First-principles data

PET-MAD (a learned potential, grain ang: 16, relaxed ang: 12) gives the Σ5(210) grain boundary of Rh doped interstitially with F at site 1 a segregation energy per defect of -1.39 eV and a GB excess volume of 0.767 Å.
DFT-r2SCAN predicts that a Σ5(310) grain boundary in Mo with S in hole 1 and S in hole 2 has a segregation energy per defect of -2.45 eV, a GB excess volume of 1.89 Å and a grain boundary specific resistivity of 2.292 fΩ m².
PET-MAD (a learned potential) predicts that a (10-11) grain boundary in Ru with S in hole 2 has a segregation energy per defect of -0.511 eV, a grain boundary excess energy of -0.223 J/m² and a GB excess volume of 1.11 Å.
PET-MAD (a learned potential) gives a Σ11(113) GB in Cu with interstitial C at site 1 and substitutional C and S at the expanded and compressed sites, respectively (5× supercell) a segregation energy per defect of -0.595 eV, a grain boundary excess energy of -0.198 J/m² and a GB excess volume of 0.709 Å.
PET-MAD (a learned potential) gives a (10-14) grain boundary in Ru, second form, with its tight atom taken out, in a 5-fold cell a segregation energy per defect of -1.31 eV, a grain boundary excess energy of 1.69 J/m² and a GB excess volume of 0.240 Å.
PET-MAD (a learned potential) predicts that a Σ5(210) grain boundary in Cu with S for its roomy atom has a segregation energy per defect of -1.01 eV and a GB excess volume of 1.27 Å.
PET-MAD (a learned potential) predicts that the Σ3(111) GB in Cu with interstitial O (site 3) and a vacancy at the large-volume site, in a 3× supercell has a segregation energy per defect of -0.453 eV, a grain boundary excess energy of 0.291 J/m² and a GB excess volume of 1.19 Å.
DFT-r2SCAN predicts that the Σ5(310) grain boundary of W doped interstitially with B at site 1 has a segregation energy per defect of -4.60 eV, a grain boundary excess energy of -2.24 J/m², a GB excess volume of 0.452 Å and a grain boundary specific resistivity of 2.209 fΩ m².